| crystal | space group | system | theory | calculated band gap [eV] |
|---|---|---|---|---|
| tetragonal YAu5As | P4/mmm | - | HSE06 | 0.0 |
| tetragonal CaAu2Ge2 | I4/mmm | using the CaPd2Ge2 cell parameters | HSE06 | 0.0 |
| trigonal Mg2SnTe3 | P-3m1 | - | PBEsol | 0.0 |
| orthorhombic NbO2At | Cmcm | - | PBEsol | 0.0 |